Simulation summary

lanthanum molybdenum oxide La2Mo3O12 (space group C2/c), temperature: 900, carriers: electrons, doping: 19; r²SCAN+U; polar phonon's effective energy: 47 meV; longitudinal modulus, as AMSET was given it: 98 GPa